Computed values

* germanium monoselenide (GeSe) (space group Cmcm): rev-vdW-DF2 DOS near E$_{F}$ (about ±0.2 eV) 0.131 states/eV per atom
* tetragonal scheelite bismuth orthovanadate, -2% biaxial strain parallel to (001): r2SCAN unit-cell edge length a 5.019 Å, lattice parameter c 11.89 Å, ρ 7.185 g/cm^3, ⟨d$_{NN}$⟩ 1.828 Å, d$_{min}$(O–first shell) 1.717 Å, distance from oxygen to the furthest atom in its first coordination sphere 1.717 Å; vs expt.: unstrained BiVO4 (pucherite, Pbcn): density 6.57 g/cm³; unstrained BiVO4 (tetragonal scheelite type, I41/a): a = 5.147, c = 11.722 Å
* HfPt$_{3}$S$_{8}$ (space group P-3m1), -3% biaxial strain parallel to (0001): optB88-vdW energy difference ΔE with respect to the unstrained lattice 22.95 meV atom⁻¹, mean in-plane stress σ$_{∥}$ (positive = tensile) -6.188 GPa
* ZrTiN$_{2}$ (space group P-6m2): BLYP theoretical bandgap energy 0.0 eV
* HgCd$_{2}$SSe$_{2}$ (space group P3m1): PBEsol volume per atom 27 Å^3/atom
* SnBi$_{4}$S$_{7}$ (space group P-3m1), +1.2% uniaxial strain parallel to [11-20]: LDA volume per atom 24 Å^3/atom
* PbSi$_{4}$C$_{3}$Ge$_{2}$ (space group Cm): HSE06 (remark: doubtful) theoretical bandgap energy 0.2 eV
* HfGe3Si2N8 (space group R3m): PBEsol volume per atom 10 Å^3/atom
* Li2CuRh3S6 (space group R-3): PBEsol0 (remark: doubtful: the cell and its end members may not have kept one structure) excess enthalpy over a mechanical mixture of P-3m1 LiRhS$_{2}$ and P-3m1 CuRhS$_{2}$ 0.242 meV atom⁻¹
* Zr$_{2}$V$_{2}$C$_{3}$Si (space group Imm2), lattice fixed to that of Zr$_{2}$Ta$_{2}$C$_{3}$Si: r2SCAN+SOC DOS near E$_{F}$ (about ±0.2 eV) 0.470 states/eV per atom
* SrLiCu$_{2}$ (space group R-3m): r2SCAN+SOC (remark: doubtful: it includes the strain energy of another functional's geometry) E$_{form}$ 0.0 eV atom⁻¹
* Be$_{3}$ZnS$_{2}$Se$_{2}$ (space group R3m): PBEsol directional harmonic mean hole mass ⟨1/m$_{h}$*⟩⁻¹ 0.428 m0, G$_{H}$ 47.65 GPa, VRH Young's modulus 119.6 GPa, C11 147.6 GPa, C12 46.86 GPa
* Mo$_{2}$RhCu (space group Pmmm): vdW-DF-C09 (remark: doubtful: it includes the strain energy of another functional's geometry) E$_{form}$ 0.0 eV atom⁻¹
* La$_{6}$MoO$_{12}$ (space group R-3): HSEsol theoretical bandgap energy 3.7 eV
* W$_{2}$MoGeC$_{4}$ (space group P3m1), lattice fixed to that of W$_{2}$MoSiC$_{4}$: HSE06 DOS near E$_{F}$ (about ±0.2 eV) 0.323 states/eV per atom
* Y5Co4Cu (space group P4/mmm): PBEsol E$_{form}$ -0.1 eV atom⁻¹
* K$_{2}$YBiS$_{4}$ (space group P2/m), +0.75% uniaxial strain parallel to [100]: r2SCAN (remark: without LO-TO splitting) top zone-centre optical mode 267 1/cm
* Fe$_{7}$Al$_{2}$ (space group P-3m1), at a pressure of 6 GPa: CHGNet 0.3.0 (machine-learned potential) volume per atom 11 Å^3/atom
* HfTaSe$_{2}$Te$_{2}$ (space group P2/m): r2SCAN+D3(BJ) lowest zone-centre optic mode frequency (negative when imaginary) 73.06 1/cm
* TaZrN (space group P4/nmm): PET-OMAD-S (machine-learned potential) (remark: without LO-TO splitting) top zone-centre optical mode 508 1/cm
* Li$_{2}$MgHgAs$_{2}$ (space group P-4m2): PBEsol (remark: doubtful: the gap is so narrow that the bands may be crossed or inverted) theoretical lowest direct band-gap energy E$_{dir}$ 0.075 eV
* MgNiO2 (space group I41/amd), -1% biaxial strain in the (001) plane: r2SCAN (remark: not the ground state) magnetic moment per atom 0.5 μB/atom
* Cd5MgS4Se2 (space group P-3m1): PBEsol (remark: doubtful) DOS near E$_{F}$ (about ±0.4 eV) 0.119 states/eV per atom
* Ba$_{2}$Zn$_{2}$SiSn (space group P-6m2): PBEsol (remark: without LO-TO splitting) top zone-centre optical mode 230 1/cm